Computed values

low-density a-InGaZnO4 model with ρ = 4.75 g·cm⁻³, In atom (bonded to 5 O; 3.44 Å from the defect) at interstitial H (charge -1; as H on metal; nearest metals Ga at 1.6 Å, Ga at 2.0 Å, Ga at 2.8 Å, Zn at 3.3 Å and In at 3.4 Å)
functional: LAK on r²SCAN geometries
remark: such values missed their lab check, which had only other elements; a learned potential made the glass; usually not the lowest form at this charge
quadrupole coupling C_Q of ¹¹⁵In: 260 MHz